When tricarbonyl(trimethylenemethane)ruthenium adsorbed on a full inhibitor layer of (dimethylamino)trimethylsilane (bound by SiMe3(NMe2) → SiC5H14N* + ½ H2; 2.0 per nm²), less one molecule per cell, on bare W(110) (1.48 nm² cell) is calculated with transition-state theory on optB88-vdW//r2SCAN+rVV10 (remark: not checked against measurements; with estimated vibrations), the Arrhenius activation energy of molecular desorption (250 °C) is 4.82 eV, the log10 of the rate constant of molecular desorption in s⁻¹ (150 °C) is -37.1, the log10 of the rate constant of molecular desorption in s⁻¹ (250 °C) is -26.1 and the log10 of the rate constant of molecular desorption in s⁻¹ (350 °C) is -18.7. We ran r2SCAN+rVV10 on wurtzite GaN containing 25 at.% scandium relative to total cations ((0001) film at -3% biaxial strain, one quasi-random Ga36Sc12N48 cell) (remark: not checked against measurements) and found that its lattice constant a is 3.169 Å and its lattice constant c is 5.326 Å. We ran PBE0-D3(BJ)//ωB97X-D3(BJ) on the gas-phase ion-pair formation e⁻ + InCl2(OEt) → InCl2⁻ + OEt⁺ (rearranged) + e⁻ (remark: not checked against measurements) and found that its thermochemical threshold energy at 0 K is 5.86 eV. When cleavage fracture on (10-11) planes in hexagonal Ru (P63/mmc) (cut between atomic planes 1.71 Å apart) is calculated with RPBE on rescaled r2SCAN geometries (remark: not checked against measurements), the relaxed work of separation (both faces together, in the 1×1 cell) is 5.39 J/m², the rigid work of separation (both faces together, unrelaxed) is 5.60 J/m² and the peak traction (in rigid separation, estimated at r2SCAN's peak opening) is 40.3 GPa.